DFT results

Crystal & Symmetry & System & Method & Remark & Result \\
\hline
cyclo[CH(SiI2)CHCHCHCH]* decomposition to (Cp)* and SiI2* over Si-terminated TiSi(210) (indexed with b < c < a) & - & - & r2SCAN+rVV10//rev-vdW-DF2 & the same calculation in rev-vdW-DF2 missed its lab check; close to its periodic image, so may depend on the cell's size; the saddle is mainly another motion than the bond's breaking; further bonds break past the saddle & Ea from the adsorbed reactant 0.28 eV \\
a 6-atom Ag cluster on bare θ-TaN(0001), ending in Ta & - & unreacted with the surface & PBEsol & the same calculation in r2SCAN+rVV10 missed its lab check & energy of the heaped or upright form less the flat-lying form 1.02 eV \\
the aqueous cleavage of the Si-N bond of SiF3-NHSi(OH)3 (a cluster model of silicon nitride) by HF2⁻ & - & 3 further explicit waters, etchant at 1 mol/L, associative path & ωB97M-V/C-PCM//B3LYP-D4 & this method missed its lab check; the vibrations don't confirm a saddle & G_rel of the Si–F bond-forming, H-transfer transition state TS1 (25 °C, zero at separated reactants) 18.1 kJ mol⁻¹ \\
ethylenediamine-promoted Si–O bond hydrolysis of the SiO2 cluster model Si(OH)3-OSi(OH)3 in water & - & 3 further explicit waters, etchant at 1 mol/L, an alternative to the lowest path found, associative path & ωB97M-V/SMD//B3LYP-D4 & this method missed its lab check & Gibbs energy of activation at 25 °C taken as the largest increase from the reactants or any preceding minimum 40.2 kJ mol⁻¹ \\
aqueous cleavage of the B-O bond of B(OH)2-OSi(OH)3 (a cluster model of borosilicate glass) by HF with HCl & - & 3 further explicit waters, etchant at 1 mol/L, its parts already together, associative path & LC-ωPBE-D3(BJ)/SMD//B3LYP-D4 & this method missed its lab check & ΔG(separated reactants → reactant complex) at 25 °C 26.4 kJ mol⁻¹; G_rel of the B–F bond-forming, H-transfer transition state TS1 (25 °C, zero at separated reactants) 38.9 kJ mol⁻¹; ΔG for forming the first intermediate, an adduct, from the separate reactants at 25 °C 26.4 kJ mol⁻¹; ΔG of the second intermediate vs. separated reactants (adduct, 25 °C) 28.2 kJ mol⁻¹; ΔG‡ for B-O bond cleavage via TS3 measured from the separated reactants at 25 °C 37.6 kJ mol⁻¹; relative free energy of the product complex (PC) at 25 °C, with the sum of the isolated reactants set to zero 17.5 kJ mol⁻¹ \\
Al-doped anatase TiO2 with 2 Al substituting for Ti and 1 oxygen vacancy per 12 formula units & - & lowest arrangement found, stress-free, space group C2/m & DD-PBE0 on r2SCAN+rVV10 geometries & not checked against measurements & computed Eg 4.32 eV \\
fluorinated alpha-Al2O3(0001), 10.2 F/nm² & - & reaction Al(C2H5)3* → Al vacancy + Al(C2H5)3(g) at a top Al atom (originally bonded to 3 F and 3 O), in a rebuilt form of the surface, 1.37 nm² cell & RPBE//r2SCAN+rVV10 & not checked against measurements; a state may be metastable; the starting site has a lower form; the surface has many rebuilt forms, and lower ones may exist & E_des of the etch product 1.04 eV \\
adsorbed CHCHCC(C)O on Ir(211) & - & - & RPBE//rev-vdW-DF2 & the same calculation in rev-vdW-DF2 missed its lab check & formation energy referenced to gas-phase CH4, H2O and H2 7.21 eV \\
theta-Al2Cu & I4/mcm, no. 140 & substitutional Ti on the Cu site & RPBE & not checked against measurements & lowest eigenvalue of the elastic dipole tensor (positive for lattice expansion) 6.4 eV; second-largest principal component of the elastic dipole tensor (positive if the defect expands the lattice) 6.4 eV; largest principal value of the elastic dipole tensor (positive for lattice expansion) 6.5 eV \\
Ru(0001) with one atom added on the surface & - & reaction Ru(hfac)* + Hhfac(g) → Ru(hfac)2* + 0.5 H2(g) at the added Ru atom (originally bonded to 3 Ru), 1.57 nm² cell & r2SCAN+rVV10 & not checked against measurements; its electronic state is in doubt & energy change on ligand uptake -3.24 eV \\
nitrogen-on-oxygen substitutional defect in amorphous indium-gallium-zinc oxide (In:Ga:Zn molar ratio of 1:1:4) & - & at an O site originally bonded to Zn at 1.99 Å, Zn at 2.03 Å, Zn at 2.04 Å, Zn at 2.09 Å & HSE06 (relaxed in HSE06) & a learned potential made the glass; not checked against measurements, and a related check on crystals missed; the RPA puts such levels lower in energy; one site in one model & (+/−) thermodynamic transition level below the conduction band edge 1.02 eV \\
MoSi2 & - & ledge along [1-11] on the (110)-oriented surface, C11b structure, unreconstructed, one layer high, from the vicinal (4 3 -1) surface with terraces 13.7 Å wide, lowest-energy edge termination in PBEsol at midway chemical potentials, whose least coordinated atom is Si with 5 neighbours, stoichiometric & r2SCAN+rVV10 on rescaled PBEsol geometries & such dipoles came out smaller than the few measured ones & step dipole per period along the edge (positive values lower the work function) -0.221 D \\
unsupported (100) nanosheet comprising 6 cationic layers of antipolar Pbca-ZrO2 & - & indexed on a 10.1 × 5.3 × 5.1 Å cell, with 2 H2O taken up on each face per 27 Å² cell & r2SCAN+rVV10 & not checked against measurements; sensitive to the arrangement of H; the k-mesh can miss a band edge & ionisation energy (mean of both faces) 7.29 eV; average electron affinity (EA) of the top and bottom surfaces 2.85 eV; computed Eg (counting any surface states) 4.43 eV \\
InGaZnO4 with an amorphous structure & - & O atom (of a hydroxyl; neighbours Zn at 1.98 Å (which has 4 O), In at 2.20 Å (6 O), In at 2.46 Å (6 O); H at 0.980 Å; 0.98 Å from the defect) at interstitial H (charge +1; as a hydroxyl; nearest metals Zn at 2.4 Å, In at 2.7 Å, In at 2.9 Å, Zn at 2.9 Å and In at 2.9 Å) & HSE06 on r2SCAN geometries & such values missed their lab check; a learned potential made the glass; includes a lasting rearrangement of the glass & C_Q(¹⁷O) -5.97 MHz; electric field gradient asymmetry parameter 0.26 \\
gas-phase dissociative electron attachment e⁻ + AlH2(NEt2) → AlH(NEt2)⁻ + H & - & - & CCSD(T)//ωB97X-D3(BJ) & not checked against measurements & thermodynamic threshold energy at 0 K 2.51 eV \\
amorphous In-Ga oxide (In:Ga = 1:2) & - & In atom (bonded to 5 O; 3.34 Å from the defect) at interstitial H (charge -1; as H on metal; nearest metals In at 1.8 Å, Ga at 1.9 Å, Ga at 3.2 Å, In at 3.3 Å and Ga at 3.7 Å) & LAK on r2SCAN geometries & such values missed their lab check, which had only other elements; a learned potential made the glass; usually not the lowest form at this charge & C_Q (e²qQ/h) of ¹¹⁵In 138 MHz \\
SiH3SiH2SiH2 adsorbed on Si-terminated C54-TiSi2(111) precovered with 10.3 Cl per nm² & - & 1.36 nm² cell & rev-vdW-DF2 & the surface itself rearranges; the layer rearranges into a lower form than its reference; the layer has a lower arrangement that the search missed; may include a further rebuilding of the surface & net Bader charge of the adsorbate 0.16 e; work function shift upon adsorption -0.27 eV; ω_max of the adsorbate (harmonic) 2173 cm^-1 \\
capacitor at V = 0 (film: wurtzite Al0.67Sc0.33N (0001), both electrodes: NiSi2 (111) with Si termination) & - & 8 cation planes thick, ordered alloy with zigzag chains of the rarer cation, fluorite-type NiSi2 strained to fit the film, abrupt single-domain model, polarized from bottom to top, with one N moved from the film's outermost layer into the electrode at the top interface, one per 83 Å², neutral cell & r2SCAN+rVV10 & not checked against measurements & excess Bader electron count due to the defect, summed over the bottom electrode's own atoms -0.11; electron donation from the defect to the top electrode (TE) atoms by Bader partitioning -0.65; Bader charge of the moved N -2.18 e; depth of the moved N past the electrode's first metal plane 2.55 Å \\
5-layer stack of WS2 in AbA BcB AbA BaB CbC stacking & - & sites lettered from the bottom, anions in capitals & r2SCAN+rVV10 & not checked against measurements & binding energy per pair of adjacent layers 22.42 meV/Å²; Δφ (electrostatic potential in vacuum, above minus below) 55.1 mV; out-of-plane dipole moment per unit area P_2D (positive upward) 0.488 pC/m \\
wurtzite AlN alloyed with Zn and Si at 25% and 25% of the cation sites, respectively & - & stress-free, one quasi-random Al24Zn12Si12N48 cell, single domain & PBEsol & the same calculation in r2SCAN+rVV10 missed its lab check & d33 piezoelectric coefficient 4.2 pm/V; d31 piezoelectric coefficient -1.9 pm/V; d15 piezoelectric coefficient -3.4 pm/V; d33,f with in-plane substrate clamping, along c 3.07 pm/V \\
bare W(110) slab & - & reaction iPrOH → OiPr* + H* (by O-H scission; iPrOH = isopropanol), 1.13 nm² cell, gas at 10 Pa & transition-state theory on r2SCAN+rVV10 & this method missed its lab check on sticking probabilities & base-10 logarithm of the per-site net rate in s⁻¹ at 150 °C, assuming no competing reactions 4.5; base-10 logarithm of the per-site net rate in s⁻¹ at 250 °C, assuming no competing reactions 4.5; base-10 logarithm of the per-site net rate in s⁻¹ at 350 °C, assuming no competing reactions 4.4; base-10 logarithm of the per-site net rate in s⁻¹ at 450 °C, assuming no competing reactions 4.4 \\
wurtzite AlN with Ca on 16.7% of the cation sites and Ti on 16.7% of the cation sites & - & (0001) film at +3% biaxial strain, one quasi-random Al32Ca8Ti8N48 cell, single domain & LDA & the same calculation in r2SCAN+rVV10 missed its lab check & clamped-film piezoelectric coefficient d33,f along the film normal 15.79 pm/V \\
cyclo[CH(SiCl)CHCHCHCH]* ⟶ cyclo[CH(Si)CHCHCHCH]* + Cl* on NiSi2(111) with Si termination & - & - & r2SCAN+rVV10//rev-vdW-DF2 & the same calculation in rev-vdW-DF2 missed its lab check & Ea from the adsorbed reactant 0.66 eV \\
CoSi2(111) without adsorbates, its outer trilayer consisting of one Co plane between two Si planes & - & C atom (in C8H21N2Si; bonded to 3 C and N; C-C 1.52 to 1.53 Å, C-N 1.52 Å) of reacted SiH2(NHtBu)2 (split into C8H21N2Si (on Co and Si) and H (on Co and Si)), coverage 0.91 per nm² & r2SCAN ΔSCF on r2SCAN+rVV10 geometries & its lab check passed, but had no case like this; other products may be lower & C 1s binding energy (referenced to the Fermi level, calibrated to one measured line) 286.10 eV \\